Computed values

[r2SCAN] InGaZnO4 with an amorphous structure, O atom (bonded to 1 In, 1 Ga and 2 Zn; 3.63 Å from the defect) at an O vacancy (charge 0; the missing O was bonded to 1 In, 1 Ga and 1 Zn; nearest metals Ga at 1.7 Å, Zn at 1.8 Å, In at 2.4 Å, Zn at 3.2 Å and In at 3.4 Å) (remark: not checked against measurements; a learned potential made the glass; with the core hole its sign may differ): O 1s binding energy shift in the initial-state approximation, relative to the O mean in the pristine film = 0.19 eV, initial-state O 1s core-level binding energy shift relative to the same atom in the defect-free structure = 0.10 eV